Computed values

| Crystal | Symmetry | System | Method | Lattice constant a [Å] | Lattice constant c [Å] | Density [g/cm³] | Mean distance to the nearest neighbour [Å] | Shortest distance from Cd to its first shell of neighbours [Å] | Longest distance from Cd to its first shell of neighbours [Å] |
|---|---|---|---|---|---|---|---|---|---|
| rhombohedral CdSe5Zn4 | R3m | ε_biax = -0.75% in the (0001) plane | HSE | 4.055 | 50.59 | 5.315 | 2.479 | 2.592 | 2.642 |